Crystal & Symmetry & System & Functional & Remark & Isotropic component of the aluminum-27 hyperfine interaction [MHz] & ²⁷Al anisotropic hyperfine constant b (A∥ = a + 2b) [MHz] \\
\hline
theta-Al2O3 & C2/m & N on O's site next to interstitial H, charge +1, spin 1/2, on the O site with 3 Al at a mean 1.79 Å, about C1 symmetry, nucleus: Al with 3 O at 1.75 to 1.79 Å and 1 N at 1.83 Å, 1.83 Å from the atom with the most spin & HSE06 & this charge is never the stable one; the isotropic part lacks core polarization & -33.3 & -0.80 \\
wurtzite AlN & P63mc & complex formed by aluminum-site hafnium and nitrogen-site oxygen, charge +1, spin 1/2, about C1 symmetry, nucleus: Al with 4 N at 1.88 to 1.90 Å, 5.28 Å from the atom with the most spin & r2SCAN on HSE06 geometries & the isotropic part lacks core polarization & 29.1 & 1.52 \\